Compound, Case, Functional, Remark, Average first-shell distance around magnesium [Å], Displacement of the Mg atom from its ideal lattice site [Å], Mean bond distance between the atom to be replaced and its first neighbours in the perfect host crystal [Å]
AlAs (F-43m) with Mg on 1.56% of the Al sites (3.4×10²⁰ cm⁻³), "periodic array of neutral dopants, at the undoped r2SCAN lattice, site symmetry -43m", r2SCAN meta-GGA, not checked against measurements, 2.555, 0.00, 2.459
"Mg-doped GaAlAs2 (P-4m2, 6.25% of Ga sites substituted, 6.8×10²⁰ cm⁻³)", "ordered alloy at its undoped r2SCAN lattice constants, regularly spaced neutral dopants with local -42m symmetry", r2SCAN meta-GGA, not checked against measurements, 2.549, 0.00, 2.460